Computed values

| crystal | space group | method | result |
|---|---|---|---|
| NaEr(PO4)F | C2/m, No. 12 | r2SCAN meta-GGA | mean Bader basin volume (Na) 8.4 Å³; mean Bader basin volume (Er) 11.9 Å³; mean Bader basin volume (P) 2.7 Å³; mean Bader basin volume (O) 14.4 Å³; mean Bader basin volume (F) 13.1 Å³ |
| S5I2O18 | C2/c, No. 15 | r2SCAN+rVV10 | mean Bader basin volume (S) 3.9 Å³; mean Bader basin volume (I) 23.4 Å³; mean Bader basin volume (O) 15.5 Å³ |
| FeSeCl7 | P1, No. 1 | r2SCAN+U+rVV10 | mean Bader basin volume (Fe) 11.3 Å³; mean Bader basin volume (Se) 14.8 Å³; mean Bader basin volume (Cl) 30.4 Å³ |
| SrNiP | P213, No. 198 | r2SCAN meta-GGA | mean Bader basin volume (Sr) 18.5 Å³; mean Bader basin volume (Ni) 16.6 Å³; mean Bader basin volume (P) 23.3 Å³ |
| ZrAg2Zn | P4mm, No. 99 | r2SCAN meta-GGA | mean Bader basin volume (Zr) 16.6 Å³; mean Bader basin volume (Ag) 19.2 Å³; mean Bader basin volume (Zn) 16.1 Å³ |
| Z-phase CrNbN | - | r2SCAN meta-GGA | mean Bader basin volume (Cr) 12.2 Å³; mean Bader basin volume (Nb) 11.7 Å³; mean Bader basin volume (N) 10.0 Å³ |
| CaLa2GaO | P4/mmm, No. 123 | r2SCAN meta-GGA | mean Bader basin volume (Ca) 15.0 Å³; mean Bader basin volume (La) 25.7 Å³; mean Bader basin volume (Ga) 40.8 Å³; mean Bader basin volume (O) 13.2 Å³ |
| CsRb2MoF6 | P21/c, No. 14 | r2SCAN+U | mean Bader basin volume (Cs) 35.7 Å³; mean Bader basin volume (Rb) 26.9 Å³; mean Bader basin volume (Mo) 13.0 Å³; mean Bader basin volume (F) 17.3 Å³ |
| Y2Ni3Si2 | C2/m, No. 12 | r2SCAN meta-GGA | mean Bader basin volume (Y) 15.5 Å³; mean Bader basin volume (Ni) 15.8 Å³; mean Bader basin volume (Si) 17.0 Å³ |
| C12H17NO2S4 | P-1, No. 2 | r2SCAN+rVV10 | mean Bader basin volume (C) 10.1 Å³; mean Bader basin volume (H) 6.2 Å³; mean Bader basin volume (O) 18.7 Å³; mean Bader basin volume (N) 14.8 Å³; mean Bader basin volume (S) 17.9 Å³ |
| WPt12Sn3 | P4/mmm, No. 123 | r2SCAN meta-GGA | mean Bader basin volume (W) 12.7 Å³; mean Bader basin volume (Pt) 17.0 Å³; mean Bader basin volume (Sn) 13.8 Å³ |
| MnHPO3 | P21/c, No. 14 | r2SCAN+U | mean Bader basin volume (Mn) 10.8 Å³; mean Bader basin volume (H) 9.7 Å³; mean Bader basin volume (P) 3.6 Å³; mean Bader basin volume (O) 15.6 Å³ |